The (001) surface plane of monoclinic O₄TaTi (P2/c, no. 13) (film 10.0 angstroms in thickness) was studied in v2-sregTM, where its magnetization M equals 0.17 μ_B/atom.